With LDA, we obtain for a Zn-on-Li substitution in LiBaSb [P6_3/mmc, #194] (1 in 8) (remark: doubtful) a net spin moment of the cell of 0.000 μB and a largest spin moment on one atom of 0.000 μB.
With PBEsol, we obtain for the (11-20) face of Sc2SiS [R-3m, #166] (5.5 Å film) a density of states within about 0.2 eV of the Fermi level of 0.990 states/eV per atom.